{"formula": "spinel ZnV2O4", "case": "Pt_{V} defect, 1 in 8", "xc": "PBEsol", "remark": "not the ground state", "substitution energy [eV]": 5.87}
{"formula": "bismuth(III) telluride (Bi2Te3)", "case": "2D form", "xc": "PBEsol", "ionization energy [eV]": 5.26}
{"formula": "Ba5O4", "sg": "No. 87", "xc": "MACE-MPA-0 (machine-learned potential)", "remark": "without LO-TO splitting", "highest zone-center phonon frequency [cm-1]": 239}
{"formula": "Ba2TlPCl2", "sg": "P-6m2", "case": "(11-20) surface, 4.4 Å film", "xc": "LDA", "remark": "doubtful: it includes the strain energy of another functional's geometry", "surface energy [J/m2]": 0.42}
{"formula": "Al3B5N5P3", "sg": "No. 8", "case": "v_{Al}^× defect (site 3 of 3), 32-atom cell", "xc": "r2SCAN-L", "largest spin moment on one atom [μB]": 0.153}
{"formula": "silicon dioxide (SiO2)", "sg": "No. 72", "case": "Cd_{Si} defect (site 2 of 2), 16.7% Cd", "xc": "DD-r2SCANH", "remark": "doubtful", "theoretical widest gap near the Fermi level [eV]": 3.935, "theoretical gap between filled and empty levels [eV]": 3.935, "measured": "undoped SiO2 (quartz, P3121): band gap = 9.0 eV (approximate)"}
{"formula": "Sc2IrAl", "sg": "P4/mmm", "case": "(110) surface, 9.3 Å film", "xc": "PBEsol", "work function [eV]": 4.00}
{"formula": "IrPt3Sb8 (0001)", "sg": "No. 148", "case": "11.2 Å film", "xc": "LDA", "work function [eV]": 4.72}